DFT results

[HSE06-D3(BJ)//r²SCAN+rVV10] α-cristobalite SiO₂(101) with a single-silanol surface concentration of 4.9 × 10¹⁴ cm⁻², reaction Ta-O-H* + InMe3 → Ta-O-InMe2* + CH4 (next cycle's ligand exchange; following O-H* + TaCl5 → O-TaCl4* + HCl and then O-TaCl4* + H2O → O-TaCl3(OH)* + HCl and then O-TaCl3(OH)* + H2O → O-TaCl2(OH)2* + HCl and then O-TaCl2(OH)2* + H2O → O-TaCl(OH)3* + HCl and then O-TaCl(OH)3* + H2O → O-Ta(OH)4* + HCl; the grafted Ta is bonded to one O and one OH of the surface), cell area 1.63 nm² (remark: not checked against measurements): reactant adsorption energy (negative if bound) = -1.01 eV, energy of the separated products relative to the separated reactants = -2.03 eV, net energy change for adsorption plus surface reaction, starting from separated reactants and excluding product desorption = -2.15 eV, gaseous product desorption energy = 0.11 eV
[harmonic transition-state theory on rev-vdW-DF2] reaction RhCp(CO)2* → RhCp(CO)* + CO* on Rh(211) precovered with 1.7 (Cp) per nm², supercell area of 1.78 nm² (remark: this method missed its lab check on clean surfaces' barriers; the layer rearranges into a higher form than its reference, and a lower one may exist; an adsorbate's ring lies on the surface, and has nearly left its metal; the search may have missed a lower arrangement of the layer; may be too fast, as any rise to the separated fragments isn't counted): log10 of the forward rate constant in s⁻¹ at 200 °C = 10.3, log10 of the forward rate constant in s⁻¹ at 300 °C = 10.8, log10 of the forward rate constant in s⁻¹ at 400 °C = 11.1
[harmonic transition-state theory on rev-vdW-DF2] the reaction Mo(N(CH3)2)4* → Mo(N(CH3)2)3* + N(CH3)2* on Si-terminated tetragonal MoSi2(112) precovered with 4.8 I per nm², 1.65 nm² cell (remark: this method missed its lab check on clean surfaces' barriers; the surface itself rearranges; the layer rearranges into a higher form than its reference, and a lower one may exist; any barrier to entering the layer is left out; only an estimate, as no saddle converged; may be too fast, as any rise to the separated fragments isn't counted): log10(reaction probability per collision from the gas) at 300 °C, site blocking by the layer ignored = -7.1
[HSE06 hybrid DFT] diamond cubic Si (#227), Ni-Sn pair (Niᵢ–Sn_Si), charge +1, spin 1/2, about Cs symmetry, nucleus: Ni with 5 Si at 2.26 to 2.38 Å and 1 Sn at 2.52 Å, part of the defect and with the most spin (remark: sensitive to the k-mesh): integrated spin magnetization in the atom's Voronoi volume = 0.444 electrons, spin-up minus spin-down s occupation in the atom's PAW sphere = 0.001 electrons, net p-electron spin within the atom's projector augmented-wave sphere = -0.003 electrons, d-projected spin magnetization within the atom's PAW sphere = 0.473 electrons
[r2SCAN meta-GGA] hexagonal GaN, Fe-B pair (Fe_Ga–B_Ga), net magnetization 4 μB (q = +1), 5 μB (q = 0) (remark: may be a broken-symmetry spin state; such barriers missed their lab check, and real ones can be far lower): Eb,n (classical, CC diagram, q = +1 before capture) = 1.34 eV
[r2SCAN meta-GGA] alpha-Al₂O₃, Zr-Hf pair (Zr_Al–Hf_Al), lowest-energy structure taken separately for each charge (remark: the supercell may bias an open shell's anisotropy; not checked against measurements): biaxial strain coefficient of the formation energy ((001) plane, tensile strain positive) in charge state -1, Fermi energy at the valence-band maximum = -688 meV/%, lowest slope of formation energy vs. tensile strain among defect orientations, uniaxial stress along [100], charge -1, Fermi level at the valence band maximum = -284 meV/%, max ∂E_form/∂ε for [100] uniaxial stress, tension positive, maximum taken over orientations, charge state q = -1, εF = VBM = -220 meV/%
[ωB97M-V/SMD//B3LYP-D4] Si–N bond cleavage by aqueous HF₂⁻ in the silicon nitride cluster model Si(NH₂)₂(OH)-NHSiH₃, A-type (associative) path, +1 explicit H2O, 1 M etchant (remark: this method missed its lab check; with so few waters the separated reactants lie too high, so the etchant seems too reactive): ΔG(INT3, adduct) vs. separated reactants at 25 °C = 42.7 kJ/mol, free energy of the Si–N bond-breaking transition state TS4 relative to the isolated reactants at 25 °C = 45.6 kJ/mol, ΔGPC relative to isolated reactants (T = 25 °C) = -30.5 kJ/mol
[optB86b-vdW on r²SCAN geometries] MoC (P-6m2), Zn migration by the vacancy mechanism, on C's site, paired with a vacancy of C (remark: the same calculation in r2SCAN missed its lab check): diffusion activation energy at constant vacancy concentration = 1.68 eV
[r2SCAN meta-GGA] Zn₂SnO₄ (P₄₁₂₂):Sb_Sn 25%, 3.1×10²¹ cm⁻³, periodic array of neutral dopants, at the undoped r2SCAN lattice, site symmetry 2 (remark: not checked against measurements): average Sb nearest-neighbor distance = 2.047 angstrom, shortest Sb nearest-neighbor distance = 2.006 angstrom, d_max(Sb–NN) = 2.086 angstrom, Sb off-center displacement = 0.00 angstrom, mean NN distance dNN of the replaced atom (undoped host) = 2.076 angstrom
[LC-ωPBE-D3(BJ)/SMD//B3LYP-D4] Si–Br bond scission via acid hydrolysis with H₃O⁺(aq) in the post-halogen-etch silicon model cluster Si(SiH₃)₃–Br, no additional explicit waters, 1 M etchant, direct pathway without adduct formation (remark: this method missed its lab check; with so few waters the separated reactants lie too high, so the etchant seems too reactive): Gibbs free energy of the reactant complex relative to the separated reactants at 25 °C = 27.0 kJ/mol, free-energy barrier from the separated reactants for Si–O bond formation and Si–Br bond cleavage with hydrogen transfer at 25 °C = 207.3 kJ/mol, ΔGPC relative to isolated reactants (T = 25 °C) = 70.2 kJ/mol
[r²SCAN+rVV10] an O dangling bond (backed by three Hf) with added H near the interface of amorphous HfO2 on monolayer MoS2, 1.5 Å into the amorphous HfO2 from interface 2 (remark: one site in one model; this method missed its lab check): O–H separation at charge state 0 = 0.962 angstrom, harmonic ν(O-H) at charge state 0 = 3774 cm^-1, anharmonically corrected O-H stretching frequency, q = 0 = 3585 cm^-1, harmonic ω(O-D) at charge state 0 = 2747 cm^-1, anharmonic stretch wavenumber of the O-D bond, charge 0 = 2647 cm^-1
[PBEsol on HSE06 geometries] c-BN, Mg-C pair (Mg_B–C_B), charge +1, spin 1/2, about Cs symmetry, nucleus: N with 4 B at 1.56 to 1.57 Å, 2.33 Å from the atom with the most spin, mean of 2 alike: isotropic ¹⁴N hfcc = 2.76 MHz, dipolar hyperfine coupling T of ¹⁴N (A∥ = A_iso + 2T) = 3.25 MHz, CQ(¹⁴N) = 0.35 MHz, integrated spin magnetization in the atom's Voronoi volume = 0.051 electrons
[HSE06 (relaxed in HSE06) + transition-state theory with r²SCAN prefactors] oxygen vacancy in amorphous Ga–Zn–O (Ga:Zn = 1:5), simulation cell of 150 atoms, sample ID 1 (remark: a learned potential made the glass; not checked against measurements): common logarithm of the pre-exponential diffusion constant D₀ in cm² s⁻¹, charge state +2, 100 to 400 °C = -1.4
[rev-vdW-DF2] RuCl₄ on Ru/Si-terminated CsCl-type RuSi(110) precovered with 4.1 I atoms per square nanometre, supercell area of 0.97 nm² (remark: this method missed its lab check on clean surfaces; the layer rearranges into a higher form than its reference, and a lower one may exist; an adsorbed state may be short-lived): E_ads (negative if bound) = -2.89 eV, ΔΔE_ads vs. clean surface (positive = weaker binding) = 1.46 eV
[PBEsol on r²SCAN geometries] substitutional Sb on the Ta site in amorphous Ta₄N, mean of the per-site values (remark: not checked against measurements; a learned potential made the glass; other atoms move most in some hops; some hops differ from the host atom's; only 2 sites gave a value; sites were chosen for an easy hop of the host's atom): Q − Q_self for the vacancy hop, with Ta as the self-diffusing atom (barrier difference less binding) = 0.15 eV
[PW6B95-D3(BJ)//ωB97X-D3(BJ)] gas-phase protolysis Rh(MeCp)(chd) + HI → Rh(chd)I + MeCpH, MeCpH: 1-methylcyclopentadiene, chd: 1,3-cyclohexadiene (remark: the same calculation in ωB97M-V missed its lab check on activation energies; the saddle lies below the separated products): H(TS) − H(separated reactants) at 298 K on the singlet (S = 0) surface = 45.3 kJ/mol
[r²SCAN+rVV10 + harmonic transition-state theory on rescaled r²SCAN geometries and vibrations] Nb4N3 (I4/mmm), H migration by the interstitial mechanism, no tunneling, in the slowest direction, along [001] (remark: not checked against measurements; a lower path may have been missed): log10 diffusivity (m²/s, T = 100 °C) = -53.3, log10 diffusivity (m²/s, T = 400 °C) = -31.7, log10 diffusivity (m²/s, T = 800 °C) = -21.8, diffusion activation energy Q (from the slope of the Arrhenius plot at 400 °C) = 3.57 eV, log₁₀[D₀/(m² s⁻¹)] at 400 °C = -4.9
[rev-vdW-DF2//r²SCAN+rVV10] (0001) surface of β-Si₃N₄ covered with NH₂ (6.0 nm⁻²) and NH (6.0 nm⁻²), reaction N-H* + In(NMe2)3 → N-In(NMe2)2* + HNMe2 (first ligand exchange), cell area 1.50 nm² (remark: not checked against measurements): reactant adsorption energy (negative if bound) = -1.23 eV, energy of the separated products relative to the separated reactants = -1.05 eV, E(separated products) − E(separated reactants) at the best site found = -1.23 eV, net energy change for adsorption plus surface reaction, starting from separated reactants and excluding product desorption = -1.55 eV, gaseous product desorption energy = 0.50 eV
[ωB97M-V/SMD//B3LYP-D4] fourth transition state in the aqueous cleavage of the Si-O bond of Si(OH)₃-OSi(OSiH₃)₃ (a cluster model of SiO₂) by water, 3 further explicit waters, in pure water, associative path; at this point: Si-O breaks: Wiberg index of the scissile Si–O bond to the leaving group = 0.19, q_IAO(central Si) = 1.91 e, IAO charge q(O) of the leaving atom = -0.87 e
[RPBE on rescaled rev-vdW-DF2 geometries] outward diffusion of N at the Si-terminated ZrSi2(021) surface, axes c < a < b, 1.6 N atoms/nm², from its most stable site 2.58 to 5.16 Å deep to that up to 2.58 Å deep (remark: not checked against measurements; not the effective barrier, as the route passes a lower minimum that would trap the atom): ETS − EIS without zero-point energy = 0.47 eV
[PBEsol ΔSCF on r²SCAN geometries] hexagonal La₂O₃, Zr-Hf pair (Zr_La–Hf_La), charge 0, on the O site with 4 La at 2.37 to 2.45 Å, atom: O with 1 Hf at 2.08 Å, 1 Zr at 2.18 Å and 2 La at 2.48 to 2.49 Å, 2.1 Å from the defect (remark: such values missed their lab check): oxygen 1s core-electron binding energy minus its value at the same site in the defect-free lattice = 0.32 eV, O 1s core-level shift with respect to the site-averaged pristine bulk value = 0.44 eV
[r2SCAN meta-GGA] amorphous Ga-Zn-O with Ga:Zn = 1:1, Ga atom (with a share of the trapped electrons; neighbours O at 1.87, 1.89 and 2.07 Å; nearest metal Ga at 2.54 Å; 4.54 Å from the defect) at interstitial H (charge -1; as a hydroxyl; nearest metals Ga at 2.4 Å, Ga at 2.6 Å, Zn at 2.7 Å, Ga at 2.8 Å and Ga at 2.8 Å) (remark: a learned potential made the glass; metals trap two of the electrons): defect-induced increase in the s-electron population of the atom's sphere = 0.12
[rev-vdW-DF2] HCHO* → HCO* + H* on Ru(0001) at a p-cymene precoverage of 0.6 nm⁻², 1.59 nm² cell, cymene: p-cymene (remark: this method missed its lab check on clean surfaces' barriers): activation barrier relative to the adsorbed reactant = 0.13 eV
[r2SCAN meta-GGA] N1 Ta2 (#162), vacancy-mediated Cd diffusion, at a Ta lattice site with a paired Ta vacancy, rich limits bounded by the pure elements or by spontaneously forming vacancies, no competing compounds included (remark: this method missed its lab check; diffusion in real samples may be far faster): activation energy for diffusion including vacancy formation in the tantalum-rich limit = 6.06 eV, activation energy for diffusion including vacancy formation in the nitrogen-rich limit = 4.52 eV